DFT results

Task: estimate the DFT-PBEsol result for tetragonal Mg5La4Y in P4/mmm, tetragonal.
Answer: frequency of the lowest Γ-point optical mode (negative values denote imaginary frequencies) 48.87 cm-1

Q: What does PET-MAD-S 1.6 (machine-learned potential) give for Sn2AsTe in R3m?
A: The frequency of the lowest Γ-point optical mode (negative values denote imaginary frequencies) is 48.09 cm-1.

Task: estimate the DFT-PBEsol result for orthorhombic Ti5VGa6 in Immm, orthorhombic.
Answer: frequency of the lowest Γ-point optical mode (negative values denote imaginary frequencies) 67.48 cm-1

Q: What does MACE-MPA-0 (machine-learned potential) give for orthorhombic CaPtAl in Pbcm, orthorhombic?
A: The frequency of the lowest Γ-point optical mode (negative values denote imaginary frequencies) is 60.99 cm-1.

Task: estimate the PET-MAD-S 1.6 (machine-learned potential) result for tetragonal ZrTi2Ru3 in P4/mmm, tetragonal.
Answer: frequency of the lowest Γ-point optical mode (negative values denote imaginary frequencies) 84.61 cm-1

Q: What does SevenNet-0 (machine-learned potential) give for orthorhombic Ni5Al in Pmmn, orthorhombic?
A: The frequency of the lowest Γ-point optical mode (negative values denote imaginary frequencies) is 96.54 cm-1.

Task: estimate the PET-OMAD-S (machine-learned potential) result for La2CuAl6Si4 in R-3m.
Answer: frequency of the lowest Γ-point optical mode (negative values denote imaginary frequencies) 55.09 cm-1

Task: estimate the DFT-PBEsol result for orthorhombic CdHg4S2Se3 in Imm2, orthorhombic.
Answer: frequency of the lowest Γ-point optical mode (negative values denote imaginary frequencies) 18.55 cm-1